- Cs4RbAuO2Se (P4/mmm): PBEsol (remark: doubtful) hole mass (harmonic mean over directions) 1.580 m_e